Computed values

- α-cristobalite SiO2(101) with 4.9 F atoms per nm², ligand transfer F* + SiHCl(CH3)2 → H* + SiFCl(CH3)2, which hands H to a top Si atom (originally bonded to 3 O and 1 F), lateral cell area of 1.63 nm²: ωB97M-V//r2SCAN+rVV10 with a CCSD(T) cluster correction (remark: r2SCAN+rVV10 missed its lab check on barriers) reaction barrier with respect to the adsorbed reactant 1.99 eV, TS energy relative to separated reactants 1.59 eV, reverse activation barrier relative to the adsorbed products 2.01 eV, overall energy barrier, desorption included (largest energy rise from any state to any later state) 1.99 eV